First-principles data

At the DFT (r2SCAN) level, the Al1 Ti1 (010) surface [Pmma] (thickness t = 13.5 Å) shows a mean distance to the nearest neighbour of 2.770 Å, a distance between the film's outermost nuclei of 11.60 Å and a shortest distance between two atoms of 2.733 Å.